Simulation summary

[GGA-PBEsol] Hf₄Pd [I4/mmm]: formation enthalpy = -0.28 eV atom⁻¹
[GGA-PBEsol] CsGdSeS [P2/m], 1 + 1 superlattice: formation enthalpy = -1.82 eV atom⁻¹
[r²SCAN] NbMoRu₂Co₂ [P6̄m2], 1 + 1 superlattice: calculated bandgap = 0.00 eV
[GGA-PBEsol] SnPbSb₂O₄Cl₂ [Amm2]: cell volume per atom = 18.0 Å3/atom
[GGA-PBEsol] beta-cristobalite-type germania [I4̄2d]: electron band mass = 0.49 m_0
[r²SCAN] FrCdAs [P-6m2]: formation enthalpy = -0.49 eV atom⁻¹
[r2SCAN+SOC] ordered YSi₁.₅Ge₁.₅ [Amm2], 1 + 1 superlattice: formation enthalpy = -0.40 eV atom⁻¹
[LDA] ordered PbSe₀.₅S₀.₅ [P4/nmm], 2 + 2 superlattice: G_VRH = 33.40 GPa, polycrystalline Young's modulus (Hill) = 84.60 GPa, Poisson's ratio (Voigt–Reuss–Hill average) = 0.267, longitudinal wave speed cL in a polycrystal = 3.520 km/s, transverse acoustic velocity vT in polycrystalline form = 1.986 km/s, Debye temperature from elastic constants = 222.7 K